Computed values

DFT-r2SCAN gives a Ga atom (bonded to 4 O; to 5 O without the defect; 2.38 Å from the defect) at interstitial H (charge +1; as a hydroxyl; nearest metals Zn at 2.2 Å, Ga at 2.4 Å, Zn at 2.6 Å, Zn at 2.7 Å and In at 2.7 Å) in non-crystalline InGaZnO4 formed by cooling at 270 kelvin per picosecond (remark: such values missed their lab check; a learned potential made the glass; the sign means little, as η is near 1) a ⁷¹Ga quadrupole coupling constant (C_Q) of 16.5 MHz and an electric-field-gradient (EFG) asymmetry η of 0.93.